- fcc Cu Σ13 (320)[001] symmetric tilt grain boundary containing Bi, one solute per 0.69 nm² of GB, occupying the Cu site that is most compressed: r²SCAN (remark: this method missed its lab check) segregation energy ΔE_seg from a bulk Cu substitutional site (negative if bound) -0.31 eV
- Pd-segregated Cu(111)/wz-AlN(0001) coincidence interface, Al-terminated, solute on an Cu site 3.2 Å from the interface, one per 0.72 nm², 13:9 cell match, 13.9° rotation, AlN strain -2.2% and -2.2%: r²SCAN (remark: not checked against measurements; an idealized interface, with no sites tried inside the AlN) segregation energy ΔE_seg from a bulk Cu substitutional site (negative if bound) -0.07 eV
- W at the coincidence interface of Cu(111) with Si-terminated 3C-SiC(111), substituting for Cu 1.0 Å from the interface plane, one solute atom per 0.72 nm², matched at 13:9 surface cells, rotated by 13.9°, SiC strained by -1.4% and -1.4%: r²SCAN (remark: not checked against measurements; an idealized interface, with no sites tried inside the SiC) segregation energy ΔE_seg from a bulk Cu substitutional site (negative if bound) -1.16 eV
- Sb atom at the Cu/Ta₂N coincidence interface with Cu(111) parallel to Ta-terminated trigonal Ta₂N(0001), substitution at the most compressed Cu site, coverage one solute per 0.72 nm², 13 and 9 surface cells matched, relative rotation 13.9°, Ta₂N strained -1.2% and -1.2%: r²SCAN (remark: not checked against measurements; an idealized interface, with no sites tried inside the Ta2N) segregation energy ΔE_seg from a bulk Cu substitutional site (negative if bound) 0.50 eV
- Ca segregated to the coincidence interface between Cu(111) and Ru(0001), solute coverage 1 atom per 0.72 nm², 13:12 coincidence cell, 16.1° rotation, Ru strained -2.7% and -2.7%: RPBE (remark: not checked against measurements; an idealized interface, with no sites tried inside the Ru) ΔE_seg for the most stable segregation site, bulk Cu substitutional reference (negative = attractive) -0.49 eV
- Cl at the Cu/α-Al₂O₃ coincidence phase boundary, (111) plane of Cu against the O-terminated (0001) plane of α-Al₂O₃, solute on an Cu site 2.8 Å from the interface, one per 0.72 nm², 13:4 cell match, 13.9° rotation, Al₂O₃ strain -4.2% and -4.2%: r²SCAN (remark: not checked against measurements; an idealized interface, with no sites tried inside the Al2O3; the host has moments that may be an artifact) segregation energy ΔE_seg from a bulk Cu substitutional site (negative if bound) -0.50 eV
- interfacial V in the Cu(111)/Ti-TiN(111) coincidence interface (Ti-terminated TiN), substitution at the most compressed Cu site, coverage one solute per 0.66 nm², 4 and 3 surface cells matched, relative rotation 30°, TiN strained -2.4% and -2.4%: r²SCAN (remark: not checked against measurements; an idealized interface, with no sites tried inside the TiN) segregation energy ΔE_seg from a bulk Cu substitutional site (negative if bound) -0.07 eV
- Cl at the coincidence interface of Cu(111) with W(110), one solute atom per 1.11 nm², matched at 10:8 surface cells, rotated by 5.3°, W strained by -0.3% and -2.3%: RPBE (remark: not checked against measurements; an idealized interface, with no sites tried inside the W) ΔE_seg for the most stable segregation site, bulk Cu substitutional reference (negative = attractive) -0.28 eV